r2SCAN+rVV10 gives HfYN2 (space group No. 166) a ρ of 9.59 g/cm³, a formation energy ΔEcp relative to the most competing phases of -17 meV atom⁻¹, a cohesive energy of the solid of 7.24 eV per atom and an electronic density of states at the Fermi level N(EF) of 0.21 per eV per atom.